First-principles data

r²SCAN predicts that B8O (Cm) has a mean on site force constant (B) of 397 N/m and a mean on site force constant (O) of 474 N/m.
r2SCAN+U predicts that AuCr<sub>3</sub>O<sub>8</sub> (C2/m) has a mean on site force constant (Au) of 178 N/m, a mean on site force constant (Cr) of 723 N/m and a mean on site force constant (O) of 269 N/m.